* Zr6NbAl5 (space group P2/m, No. 10): r2SCAN colour CIELAB (L*) 80, colour CIELAB (a*) 1, colour CIELAB (b*) 3, colour CIELAB (C*) 3
* fluorite-type PtGa2 (space group Fm-3m): r2SCAN colour CIELAB (L*) 89, colour CIELAB (a*) -3, colour CIELAB (b*) 32, colour CIELAB (C*) 32